With PBEsol, we obtain for HfSiGe$_2$ (R3m) a mean Fermi velocity of 2.152 10⁵ m/s.